Simulation summary

According to r2SCAN+U, Ba1 Cl1 Co1 O2 (space group Cmcm, no. 63) has a theoretical Eg (direct) of 2.18 eV.